Relaxed structures from a DFT study of interstitial Be at the P core of the 90° Shockley partial in InP (F-43m)

They can include metastable forms and reference structures, such as a clean host or a free molecule. Learned potentials proposed many of the starting structures, and made any amorphous part.

The defect in the dipole's cell (BeIn288P288, charge +2, net moment 2 μB), relaxed in r2SCAN:
577
Lattice="20.4103 -20.5032 0.021 22.9027 20.5032 -0.0398 0 0 16.707" pbc="T T T"
P 11.428 -10.663 0.019
P 18.686 -10.668 0.007
P 21.125 -7.262 0.001
In 30.645 -6.513 0.009
In 8.952 -6.406 0.016
P 30.641 -3.981 -0.008
P 37.667 -3.864 0.028
P 8.86 -3.843 0.015
In 3.972 -3.006 0.004
In 18.915 -2.98 -0.003
P 3.598 -0.455 0.028
P 19.311 -0.441 -0.003
In 8.184 0.433 0.041
P 22.072 2.987 -0.013
P 36.931 3.002 -0.003
P 15.019 3.111 -0.01
In 17.396 3.921 -0.003
P 31.922 6.33 0.026
P 24.607 6.408 -0.012
P 17.447 6.462 0.002
In 27.034 7.235 -0.007
In 19.842 7.297 -0.01
In 34.332 7.261 -0.016
P 19.843 9.848 -0.003
P 27.061 9.8 -0.01
In 29.481 10.647 0.003
In 15.046 10.666 0.024
In 22.243 10.693 -0.013
P 29.445 13.216 -0.015
P 22.185 13.252 -0.015
In 17.376 14.079 0.006
In 24.593 14.09 -0.022
P 24.464 16.65 -0.036
In 19.633 17.512 -0.015
In 31.95 3.744 0.057
P 14.995 13.216 0.069
In 32.976 -3.041 0.194
In 14.557 0.605 0.203
P 32.511 -0.522 0.469
In 12.052 0.635 1.429
P 12.742 -3.72 1.947
In 34.192 0.636 1.888
In 12.668 -6.31 2.04
In 25.366 0.429 1.963
P 11.45 3.065 2.008
In 28.194 3.777 2.046
In 6.77 3.894 2.034
In 13.813 3.974 2.044
In 9.08 7.298 2.034
P 22.915 20.057 2.041
P 17.659 -17.495 2.107
In 20.068 -16.648 2.101
P 19.933 -14.096 2.097
P 27.105 -14.069 2.074
In 15.121 -13.186 2.107
In 22.333 -13.248 2.091
P 22.278 -10.698 2.089
P 29.461 -10.672 2.074
P 15.071 -10.627 2.097
In 24.674 -9.85 2.087
In 31.875 -9.886 2.083
In 10.219 -9.789 2.116
In 17.496 -9.792 2.098
P 31.851 -7.353 2.079
P 24.671 -7.305 2.086
P 10.233 -7.2 2.102
P 17.521 -7.232 2.101
In 27.065 -6.488 2.08
In 19.946 -6.392 2.093
P 27.084 -3.947 2.074
P 5.223 -3.846 2.105
P 20.08 -3.834 2.097
In 29.467 -3.191 2.084
In 7.643 -2.971 2.135
In 22.505 -2.967 2.075
In 36.493 -3.042 2.132
In 15.272 -2.941 2.066
P 29.722 -0.665 2.107
P 36.395 -0.459 2.108
P 15.852 -0.443 2.147
P 22.913 -0.428 2.05
In 4.778 0.427 2.12
In 18.239 0.438 2.122
In 40.924 0.464 2.055
P 4.416 2.97 2.077
P 18.505 2.99 2.086
P 25.724 2.974 2.051
In 20.906 3.859 2.08
In 35.754 3.933 2.108
P 21.006 6.416 2.08
P 28.262 6.352 2.068
P 13.858 6.499 2.079
P 35.6 6.466 2.078
In 30.698 7.192 2.117
In 16.261 7.297 2.09
In 23.412 7.273 2.076
P 16.248 9.841 2.105
P 23.439 9.833 2.078
P 30.717 9.781 2.09
In 18.642 10.686 2.086
In 25.852 10.676 2.075
P 18.586 13.239 2.086
P 25.812 13.241 2.071
In 20.977 14.094 2.076
In 28.228 14.091 2.074
P 20.846 16.651 2.066
In 23.238 17.503 2.054
In 34.209 -6.441 2.179
P 7.238 -0.419 2.224
P 33.325 2.996 2.165
P 34.126 -3.877 2.284
Be 31.693 -0.408 2.576
P 12.186 -0.404 3.848
P 30.625 -4.116 4.135
In 11.601 -2.91 4.096
In 28.694 0.398 4.136
P 14.92 2.987 4.121
P 7.934 3.119 4.15
In 24.516 3.845 4.14
In 10.32 3.973 4.101
P 10.279 6.5 4.122
In 27.045 7.253 4.145
P 21.253 -17.523 4.195
In 23.643 -16.657 4.186
P 16.33 -14.06 4.195
P 23.523 -14.11 4.182
In 25.912 -13.252 4.174
In 18.745 -13.222 4.19
P 11.425 -10.687 4.2
P 18.693 -10.668 4.184
P 25.859 -10.709 4.174
In 28.252 -9.879 4.167
In 13.838 -9.771 4.181
In 21.103 -9.824 4.181
P 21.126 -7.269 4.18
P 28.236 -7.346 4.167
P 13.858 -7.185 4.158
In 30.652 -6.625 4.179
In 16.308 -6.368 4.189
In 23.528 -6.41 4.176
In 9.024 -6.29 4.192
P 23.637 -3.856 4.174
P 37.717 -3.876 4.195
P 16.418 -3.803 4.197
P 9.052 -3.677 4.192
In 3.946 -3.017 4.186
In 18.885 -2.964 4.181
In 26.037 -2.999 4.172
P 3.574 -0.467 4.171
P 19.327 -0.43 4.238
P 26.316 -0.45 4.154
P 39.825 -0.418 4.173
In 1.168 0.432 4.168
In 14.643 0.429 4.204
In 21.763 0.44 4.168
In 37.454 0.527 4.186
P 29.383 2.89 4.156
P 22.089 2.988 4.161
P 36.96 3.038 4.197
In 17.321 3.849 4.164
In 39.383 3.894 4.172
P 31.918 6.244 4.195
P 17.411 6.406 4.175
P 24.621 6.408 4.155
In 34.318 7.23 4.177
In 12.679 7.313 4.167
In 19.811 7.262 4.168
P 12.655 9.845 4.169
P 19.828 9.819 4.17
P 27.084 9.825 4.156
In 15.052 10.672 4.191
In 22.228 10.676 4.166
In 29.508 10.691 4.166
P 15.014 13.218 4.22
P 22.176 13.235 4.165
P 29.506 13.278 4.156
In 17.399 14.072 4.181
In 24.58 14.078 4.158
P 24.446 16.636 4.15
In 19.671 17.524 4.163
In 8.277 0.612 4.322
In 31.915 3.622 4.276
In 32.897 -3.104 4.393
P 32.176 -0.585 4.779
In 10.972 0.63 5.798
P 30.196 -0.663 5.9
P 36.208 -0.476 6.147
P 27.184 -3.902 6.247
In 29.585 -3.148 6.2
P 25.698 2.996 6.242
P 11.445 3.086 6.194
In 20.897 3.848 6.244
In 28.152 3.84 6.21
In 13.863 3.885 6.234
P 13.849 6.431 6.24
P 28.246 6.396 6.242
In 9.082 7.293 6.221
In 23.412 7.263 6.242
In 25.851 10.663 6.245
P 25.806 13.227 6.245
In 28.222 14.074 6.239
In 23.243 17.505 6.248
P 22.958 20.063 6.246
P 17.663 -17.502 6.307
In 20.07 -16.645 6.292
P 19.936 -14.092 6.283
P 27.105 -14.068 6.272
In 15.089 -13.217 6.279
In 22.338 -13.242 6.275
P 15.057 -10.652 6.265
P 22.29 -10.688 6.271
P 29.461 -10.673 6.257
In 31.867 -9.87 6.285
In 10.217 -9.791 6.283
In 17.484 -9.814 6.27
In 24.687 -9.83 6.261
P 17.519 -7.255 6.264
P 24.704 -7.279 6.261
P 31.851 -7.337 6.29
P 10.229 -7.202 6.28
In 27.105 -6.453 6.256
In 34.23 -6.482 6.335
In 19.941 -6.404 6.267
In 12.664 -6.316 6.266
P 5.212 -3.866 6.266
P 20.072 -3.849 6.264
P 12.729 -3.723 6.263
In 7.628 -2.983 6.26
In 22.491 -2.98 6.264
In 36.516 -3.031 6.265
In 15.235 -2.917 6.302
P 7.074 -0.461 6.298
P 22.873 -0.437 6.277
In 4.675 0.431 6.268
In 18.086 0.446 6.304
In 25.27 0.463 6.266
In 40.964 0.458 6.267
P 4.412 2.979 6.255
P 18.483 2.986 6.255
In 35.685 3.847 6.294
In 6.774 3.895 6.268
P 21.003 6.408 6.254
P 35.574 6.403 6.263
In 30.694 7.201 6.257
In 16.243 7.279 6.262
P 16.241 9.828 6.275
P 23.436 9.824 6.252
P 30.714 9.787 6.25
In 18.64 10.667 6.26
P 18.591 13.218 6.262
In 20.979 14.088 6.257
P 20.853 16.646 6.254
P 34.173 -3.931 6.41
P 15.611 -0.373 6.409
P 33.26 2.901 6.388
In 33.854 0.409 6.593
P 10.543 -0.475 8.064
In 29.103 0.424 8.135
P 26.608 -0.437 8.235
In 37.35 0.401 8.239
In 28.284 -9.818 8.342
P 28.298 -7.269 8.346
P 13.884 -7.23 8.335
In 23.54 -6.401 8.349
P 30.768 -3.88 8.334
P 23.677 -3.841 8.342
In 11.278 -2.955 8.266
In 26.085 -2.966 8.322
P 39.755 -0.446 8.32
In 21.705 0.451 8.344
P 7.956 2.989 8.329
P 22.067 2.993 8.341
P 29.398 2.959 8.282
P 15.02 3.109 8.343
In 10.3 3.94 8.296
In 17.396 3.924 8.35
In 24.494 3.863 8.328
In 39.32 3.86 8.349
P 24.604 6.416 8.339
P 10.271 6.469 8.303
In 27.031 7.244 8.338
In 12.677 7.269 8.327
In 19.843 7.297 8.346
P 12.661 9.801 8.333
P 27.058 9.806 8.34
In 29.482 10.641 8.341
In 22.243 10.689 8.345
P 22.186 13.247 8.349
P 29.444 13.212 8.332
In 17.391 14.046 8.348
In 24.594 14.085 8.339
P 24.468 16.645 8.337
In 19.64 17.5 8.338
P 21.265 -17.526 8.379
In 23.65 -16.654 8.37
P 16.297 -14.087 8.372
P 23.537 -14.101 8.362
In 18.716 -13.234 8.368
In 25.915 -13.205 8.351
P 11.421 -10.682 8.376
P 18.681 -10.675 8.362
P 25.884 -10.66 8.35
In 13.842 -9.805 8.359
In 21.095 -9.821 8.357
P 21.13 -7.262 8.356
In 8.949 -6.405 8.37
In 16.324 -6.399 8.356
In 30.698 -6.44 8.363
P 37.687 -3.91 8.354
P 8.858 -3.843 8.369
P 16.459 -3.842 8.351
In 3.976 -3.01 8.368
In 18.903 -2.982 8.357
P 3.617 -0.457 8.405
P 19.294 -0.442 8.36
In 1.188 0.427 8.394
In 8.184 0.433 8.396
P 36.908 2.941 8.368
In 31.879 3.747 8.419
P 31.899 6.328 8.363
P 17.446 6.466 8.351
In 34.317 7.237 8.35
P 19.841 9.848 8.355
In 15.049 10.656 8.368
P 15 13.203 8.408
In 33.166 -3.086 8.591
In 14.556 0.603 8.557
P 33.901 -0.612 9.141
In 12.052 0.634 9.783
P 35.932 -0.613 10.121
P 12.74 -3.721 10.301
P 29.988 -0.513 10.302
In 25.362 0.439 10.329
P 27.105 -14.068 10.428
In 22.331 -13.24 10.444
P 22.29 -10.687 10.441
P 29.455 -10.676 10.428
In 31.866 -9.899 10.433
In 24.688 -9.825 10.438
P 31.842 -7.368 10.431
P 24.711 -7.273 10.435
In 19.936 -6.405 10.445
In 27.11 -6.427 10.427
In 12.666 -6.311 10.393
P 27.201 -3.872 10.41
P 20.078 -3.843 10.448
In 29.599 -3.058 10.412
In 36.493 -3.119 10.45
In 22.504 -2.97 10.424
In 15.268 -2.942 10.422
P 22.913 -0.428 10.404
In 40.851 0.441 10.434
P 4.424 2.969 10.435
P 18.506 2.995 10.441
P 25.707 2.983 10.403
P 11.45 3.063 10.36
In 35.554 3.711 10.436
In 28.166 3.802 10.406
In 6.775 3.896 10.389
In 20.908 3.864 10.44
In 13.814 3.971 10.397
P 35.519 6.309 10.426
P 21.007 6.42 10.439
P 28.252 6.37 10.42
P 13.86 6.494 10.432
In 9.078 7.295 10.387
In 16.262 7.296 10.442
In 23.416 7.272 10.436
P 23.44 9.831 10.437
P 30.712 9.796 10.436
In 18.64 10.686 10.446
In 25.855 10.669 10.434
P 25.814 13.234 10.43
In 20.969 14.092 10.437
In 28.231 14.083 10.427
P 20.831 16.649 10.434
In 23.224 17.503 10.418
P 22.865 20.055 10.412
P 17.654 -17.51 10.463
In 20.061 -16.649 10.459
P 19.929 -14.098 10.451
In 15.039 -13.269 10.458
P 15.039 -10.689 10.45
In 10.218 -9.788 10.467
In 17.466 -9.827 10.451
P 17.51 -7.259 10.454
P 10.232 -7.199 10.454
P 5.227 -3.853 10.464
In 7.645 -2.973 10.491
P 15.848 -0.443 10.504
In 4.793 0.427 10.49
In 18.233 0.443 10.484
In 30.685 7.214 10.455
P 16.246 9.839 10.458
P 18.576 13.239 10.455
In 34.22 -6.541 10.551
P 7.249 -0.421 10.583
P 33.04 2.867 10.558
P 34.152 -4.008 10.707
In 32.3 0.405 10.872
P 12.183 -0.404 12.202
In 11.601 -2.91 12.45
In 28.792 0.407 12.355
In 37.039 0.415 12.438
P 21.258 -17.527 12.542
In 23.645 -16.656 12.538
P 16.289 -14.107 12.54
P 23.522 -14.108 12.532
In 18.709 -13.249 12.536
In 25.91 -13.249 12.525
P 11.426 -10.69 12.547
P 18.68 -10.69 12.533
P 25.857 -10.705 12.525
In 28.25 -9.872 12.518
In 13.836 -9.776 12.528
In 21.092 -9.834 12.529
P 21.127 -7.276 12.527
P 28.234 -7.337 12.518
P 13.859 -7.189 12.508
In 30.647 -6.612 12.522
In 16.308 -6.372 12.539
In 23.532 -6.409 12.519
In 9.025 -6.29 12.545
P 30.614 -4.095 12.483
P 23.656 -3.853 12.51
P 16.419 -3.806 12.548
P 9.054 -3.678 12.546
In 3.943 -3.021 12.54
In 18.886 -2.965 12.531
In 26.06 -2.995 12.493
P 3.562 -0.471 12.523
P 26.404 -0.448 12.47
P 39.545 -0.433 12.454
In 1.151 0.426 12.518
In 21.773 0.439 12.528
P 29.358 2.921 12.515
P 14.92 2.987 12.476
P 22.093 2.988 12.519
P 36.869 2.966 12.507
P 7.937 3.116 12.504
In 24.522 3.843 12.51
In 39.31 3.837 12.494
In 17.321 3.852 12.519
In 10.322 3.97 12.454
P 17.411 6.409 12.531
P 24.625 6.406 12.515
P 10.279 6.495 12.474
In 27.052 7.244 12.519
In 34.318 7.227 12.514
In 12.678 7.306 12.519
In 19.81 7.267 12.527
P 12.652 9.835 12.519
P 19.825 9.824 12.532
P 27.086 9.817 12.517
In 22.227 10.676 12.524
In 29.507 10.691 12.522
P 22.172 13.235 12.524
P 29.508 13.277 12.511
In 17.376 14.079 12.546
In 24.578 14.075 12.514
P 24.442 16.634 12.505
In 19.615 17.529 12.51
P 37.662 -3.863 12.578
P 19.333 -0.43 12.592
In 14.639 0.43 12.558
In 31.843 3.769 12.624
P 31.887 6.343 12.571
In 15.055 10.643 12.559
P 15.01 13.181 12.612
In 8.286 0.611 12.679
In 32.901 -3.146 12.77
P 32.18 -0.663 13.321
P 30.14 -0.684 14.237
In 10.975 0.63 14.156
In 40.834 0.439 14.527
P 11.446 3.086 14.549
P 17.638 -17.511 14.621
In 20.052 -16.658 14.625
P 19.923 -14.104 14.625
P 27.102 -14.072 14.622
In 22.326 -13.251 14.622
In 15.091 -13.215 14.627
P 22.279 -10.697 14.62
P 29.454 -10.68 14.606
P 15.06 -10.65 14.613
In 31.86 -9.877 14.63
In 10.22 -9.786 14.632
In 17.486 -9.813 14.62
In 24.676 -9.84 14.612
P 17.523 -7.254 14.613
P 24.687 -7.29 14.611
P 31.83 -7.346 14.637
P 10.232 -7.198 14.632
In 27.085 -6.464 14.607
In 19.946 -6.404 14.614
In 12.667 -6.313 14.615
P 5.214 -3.868 14.617
P 27.141 -3.914 14.593
P 20.082 -3.848 14.608
P 12.732 -3.72 14.615
In 29.539 -3.179 14.559
In 7.63 -2.984 14.613
In 22.505 -2.979 14.603
P 7.075 -0.463 14.65
P 36.058 -0.458 14.637
P 22.919 -0.441 14.616
In 4.677 0.429 14.611
In 25.337 0.441 14.605
P 4.413 2.977 14.605
P 18.483 2.986 14.609
P 25.709 2.983 14.607
In 20.898 3.846 14.601
In 28.168 3.803 14.612
In 6.774 3.893 14.62
In 13.863 3.886 14.588
In 35.668 3.854 14.624
P 13.848 6.432 14.595
P 21.004 6.407 14.608
P 28.254 6.371 14.616
P 35.577 6.411 14.604
In 9.079 7.288 14.57
In 16.245 7.275 14.623
In 23.414 7.26 14.601
P 16.243 9.821 14.646
P 23.438 9.821 14.607
P 30.711 9.809 14.619
In 18.634 10.681 14.62
In 25.854 10.66 14.603
P 18.577 13.237 14.628
P 25.809 13.224 14.598
In 20.967 14.1 14.608
In 28.223 14.072 14.593
P 20.827 16.66 14.595
In 23.221 17.512 14.588
P 22.868 20.065 14.556
In 34.207 -6.492 14.71
In 36.454 -3.014 14.662
In 15.239 -2.916 14.654
In 18.089 0.445 14.656
P 33.245 2.96 14.694
In 30.681 7.232 14.653
P 34.127 -3.944 14.816
P 15.612 -0.371 14.761
In 33.678 0.46 15.03
P 10.542 -0.476 16.42
In 29.203 0.348 16.547
In 11.28 -2.956 16.619
P 26.636 -0.449 16.599
In 37.386 0.465 16.626
P 21.249 -17.53 16.715
In 23.639 -16.665 16.715
P 16.316 -14.068 16.718
P 23.525 -14.113 16.709
In 18.733 -13.226 16.716
In 25.904 -13.224 16.702
P 25.863 -10.684 16.702
In 28.262 -9.855 16.694
In 13.852 -9.79 16.706
In 21.098 -9.82 16.709
P 28.248 -7.316 16.699
P 13.89 -7.218 16.685
In 16.332 -6.392 16.704
In 23.533 -6.404 16.701
P 16.468 -3.835 16.7
P 23.66 -3.845 16.693
In 26.064 -2.963 16.676
P 39.771 -0.43 16.667
In 1.159 0.423 16.695
In 21.729 0.441 16.681
P 29.468 2.908 16.668
P 7.956 2.99 16.682
In 10.3 3.942 16.65
In 24.5 3.851 16.687
In 39.353 3.878 16.682
P 10.27 6.471 16.656
In 12.676 7.275 16.68
P 12.658 9.808 16.684
